Sc2CoSiAs4 in P-6m2 by PBEsol -> energy of formation -0.07 eV/atom